Calculations on Cu on B's site in BN (space group F-43m) (charge +1, spin 3/2, about Td symmetry, nucleus: Cu with 4 N at 1.80 Å, part of the defect and with the most spin) with PBEsol on HSE06 geometries (remark: transition-metal guests' couplings missed their lab check; much of the isotropic part may be the PAW potential's error; the orbital term is left out, and may be large) yield a ⁶³Cu isotropic hyperfine constant of -103 MHz.